Crystal	Symmetry	Case	Method	Total spin population on the H atoms [electrons]	Total spin population on the Hf atoms [electrons]	Total spin population on the O atoms [electrons]	Total spin population on the Si atoms [electrons]	Total spin population on the Ti atoms [electrons]
HfSiO4	I4_1/amd	H-Ti pair (H_{i}–Ti_{Hf}), q = 0, S = 1/2, approximately C1 symmetry	PBEsol on HSE06 geometries	0.01	0.01	0.08	0.01	0.89